Simulation summary

Crystal  Space group  Case  Functional  VBM depth below vacuum [eV]
orthorhombic cesium tetrachloroaluminate  #62  (100) surface plane, 5.8 Å film  DFT-LDA  7.52
monoclinic AgIBr₂  #12  (100) surface plane, 7.4 Å film  sX-LDA  6.56